According to r2SCAN, Ba4HfO6 (R-3c) has a V/N of 18.3 Å³/atom.
According to HSE06, Ba3 Cl2 O5 Y2 (I4/mmm, no. 139) has a calculated minimum direct band gap of 5.21 eV.
At the r2SCAN+rVV10 level, Ag2SnTe2S (Cmc21) shows a magnetic moment per atom of 0.00 μB/atom.
At the r2SCAN level, a B3 Si1(110) slab (Imma, no. 74) shows an E_vac − E_VBM of 5.06 eV.
At the r2SCAN level, a Ge2 Ni1 Th1(111) slab (Cmcm, no. 63) (spin-restricted) shows a work function Φ of 4.02 eV.
According to r2SCAN, an In3 Ni2 Sr1(10-10) slab (P6/mmm, no. 191) (spin-restricted) has a surface formation energy of 0.87 J/m2.
At the r2SCAN, against HSE06's band edges level, H in an interstitial position (H(i)) in Al1 Cs1 O4 Ti1 (Pna21, no. 33) shows a donor depth below Ec of 1.84 eV, an acceptor transition level relative to the valence band maximum of 4.38 eV, a distance of the deepest charge transition level from the closer band edge of 1.84 eV and a formation energy of interstitial H⁺ with the Fermi level at the valence band maximum (H2 gas reference) of -2.30 eV.
At the r2SCAN level, C2 Nb1 V1 (P63/mmc, no. 194) shows a crystallographic density Dx of 6.91 g/cm³, a formation energy ΔEcp relative to the most competing phases of 111 meV per atom, a cohesive energy of 7.10 eV atom⁻¹ and a DOS(EF) of 0.29 per eV per atom.
At the r2SCAN+rVV10 level, Cd2 Hf1 Re3 Ti4 (P4mm, no. 99) shows a calculated bandgap energy of 0.00 eV.
At the r2SCAN level, Au2 N3 Ti4 (R-3m, no. 166) (spin-restricted) shows a V/N of 12.1 Å³/atom.
At the r2SCAN level, Nb3Cu2Sn2 (P4/mmm) shows an E_f of 0.07 eV atom⁻¹.
According to r2SCAN, LaAlSi (I41md) has a crystallographic density Dx of 4.67 g/cm³, a formation energy ΔEcp relative to the most competing phases of -56 meV per atom, a cohesive energy of 4.81 eV atom⁻¹ and a DOS(EF) of 0.11 per eV per atom.